First-principles data

At the GGA-PBEsol level, a (010) slab of Zr3CN2 [Immm] (film 9.2 angstroms in thickness) shows an average nearest-neighbor distance ⟨dNN⟩ of 2.201 Å, a slab thickness d between the centres of the outermost atoms of 6.955 Å and a shortest nearest-neighbor distance of 2.106 Å.

At the GGA-PBEsol level, a (100) slab of Sr2ZrTiO6 [I4/m] (film 5.6 angstroms in thickness) shows an average nearest-neighbor distance ⟨dNN⟩ of 2.002 Å, a slab thickness d between the centres of the outermost atoms of 4.772 Å and a shortest nearest-neighbor distance of 1.762 Å.

At the GGA-PBEsol level, a (11-20) slab of Be2YTaSi2 [P-3m1] (film 3.7 angstroms in thickness) shows an average nearest-neighbor distance ⟨dNN⟩ of 2.368 Å, a slab thickness d between the centres of the outermost atoms of 2.035 Å and a shortest nearest-neighbor distance of 2.227 Å.

According to r2SCAN+D3(BJ), a sheet of SnPtS2Se2 [P2/m] (2 layers) has an average nearest-neighbor distance ⟨dNN⟩ of 2.465 Å, a distance between the outermost atomic planes of 8.651 Å and an avg. interlayer spacing of 5.776 Å.

At the GGA-PBE level, a (100) slab of VWN2 [Imm2] (film 7.1 angstroms in thickness) shows an average nearest-neighbor distance ⟨dNN⟩ of 2.053 Å, a slab thickness d between the centres of the outermost atoms of 5.460 Å and a shortest nearest-neighbor distance of 1.975 Å.

At the GGA-PBE level, a (001)-oriented slab of cobalt monosilicide (t ≈ 9 Å, outermost Co atoms replaced with Ni) shows an average nearest-neighbor distance ⟨dNN⟩ of 2.311 Å, a distance between the outermost atomic planes of 7.398 Å and a distance from a substituent to the closest unsubstituted atom of the slab of 2.283 Å.

According to GGA-PBE, a (10-10) slab of In6AsP2Sb3 [P31m] (film 6.7 angstroms in thickness) has an average nearest-neighbor distance ⟨dNN⟩ of 2.650 Å, a slab thickness d between the centres of the outermost atoms of 5.276 Å and a shortest nearest-neighbor distance of 2.536 Å.

According to LDA, the (110) surface of zinc-blende InSb [F-43m] (11.4 Å film) has an average nearest-neighbor distance ⟨dNN⟩ of 2.787 Å, a slab thickness d between the centres of the outermost atoms of 9.686 Å and a shortest nearest-neighbor distance of 2.769 Å.

According to GGA-PBE, a (010) slab of InAl5 [C2/m] (film 18.2 angstroms in thickness) has an average nearest-neighbor distance ⟨dNN⟩ of 2.867 Å, a slab thickness d between the centres of the outermost atoms of 16.13 Å and a shortest nearest-neighbor distance of 2.840 Å.

According to GGA-PBE, the (110) surface of IrRhZnGe [F-43m] (8.6 Å film) has an average nearest-neighbor distance ⟨dNN⟩ of 2.561 Å, a slab thickness d between the centres of the outermost atoms of 7.063 Å and a shortest nearest-neighbor distance of 2.497 Å.

At the GGA-PBEsol level, a (010) slab of yttrium orthoniobate [P2/c] (film 10.8 angstroms in thickness) shows an average nearest-neighbor distance ⟨dNN⟩ of 1.929 Å, a slab thickness d between the centres of the outermost atoms of 10.05 Å and a shortest nearest-neighbor distance of 1.834 Å.

At the GGA-PBEsol level, a (11-20) slab of ScInAlN3 [P3m1] (film 7.8 angstroms in thickness) shows an average nearest-neighbor distance ⟨dNN⟩ of 2.065 Å, a slab thickness d between the centres of the outermost atoms of 6.540 Å and a shortest nearest-neighbor distance of 1.896 Å.

At the GGA-PBEsol level, a (100) slab of orthorhombic Ag3Sn (film 7.2 angstroms in thickness) shows an average nearest-neighbor distance ⟨dNN⟩ of 2.911 Å, a slab thickness d between the centres of the outermost atoms of 5.010 Å and a shortest nearest-neighbor distance of 2.859 Å.

At the GGA-PBE level, a (100) slab of anatase titanium(IV) oxide (film 7.6 angstroms in thickness) shows an average nearest-neighbor distance ⟨dNN⟩ of 1.863 Å, a slab thickness d between the centres of the outermost atoms of 5.938 Å and a shortest nearest-neighbor distance of 1.795 Å.

At the GGA-PBE level, a (010) slab of CsYAg8 [C2/m] (film 9.4 angstroms in thickness) shows an average nearest-neighbor distance ⟨dNN⟩ of 2.904 Å, a slab thickness d between the centres of the outermost atoms of 7.739 Å and a shortest nearest-neighbor distance of 2.755 Å.

At the GGA-PBEsol level, a (101) slab of copper monoxide [P4_2/mmc] (film 10.1 angstroms in thickness) shows an average nearest-neighbor distance ⟨dNN⟩ of 1.874 Å, a slab thickness d between the centres of the outermost atoms of 8.589 Å and a shortest nearest-neighbor distance of 1.822 Å.

At the GGA-PBE level, a (0001) slab of C40 tantalum disilicide (film 11.0 angstroms in thickness) shows an average nearest-neighbor distance ⟨dNN⟩ of 2.594 Å, a slab thickness d between the centres of the outermost atoms of 8.995 Å and a shortest nearest-neighbor distance of 2.541 Å.

At the GGA-PBEsol level, a (010) slab of Ge2N2O [Cmc2_1] (film 8.7 angstroms in thickness) shows an average nearest-neighbor distance ⟨dNN⟩ of 1.787 Å, a slab thickness d between the centres of the outermost atoms of 7.297 Å and a shortest nearest-neighbor distance of 1.740 Å.

According to GGA-PBE, a (010) slab of ditantalum pentoxide [Cmmm] (film 19.7 angstroms in thickness) has an average nearest-neighbor distance ⟨dNN⟩ of 1.945 Å, a slab thickness d between the centres of the outermost atoms of 17.68 Å and a shortest nearest-neighbor distance of 1.894 Å.

At the GGA-PBEsol level, a (100) slab of MgNi2P [Pnma] (film 6.4 angstroms in thickness) shows an average nearest-neighbor distance ⟨dNN⟩ of 2.295 Å, a slab thickness d between the centres of the outermost atoms of 5.759 Å and a shortest nearest-neighbor distance of 2.192 Å.

According to GGA-PBE, a (100) slab of CoAuAs2S2 [P2_1] (film 5.9 angstroms in thickness) has an average nearest-neighbor distance ⟨dNN⟩ of 2.311 Å, a slab thickness d between the centres of the outermost atoms of 4.315 Å and a shortest nearest-neighbor distance of 2.225 Å.

According to PBE+D3(BJ), a sheet of CdI2-type MgI2 [P-3m1] (2 layers) has an average nearest-neighbor distance ⟨dNN⟩ of 2.915 Å, a distance between the outermost atomic planes of 10.21 Å and an avg. interlayer spacing of 6.853 Å.

According to GGA-PBE, a (010) slab of AlBN2 [Cm] (film 6.7 angstroms in thickness) has an average nearest-neighbor distance ⟨dNN⟩ of 1.553 Å, a slab thickness d between the centres of the outermost atoms of 5.607 Å and a shortest nearest-neighbor distance of 1.334 Å.

According to GGA-PBEsol, the (11-20) surface of MgCdZn2S4 [P3m1] (5.9 Å film) has an average nearest-neighbor distance ⟨dNN⟩ of 2.330 Å, a slab thickness d between the centres of the outermost atoms of 4.480 Å and a shortest nearest-neighbor distance of 2.233 Å.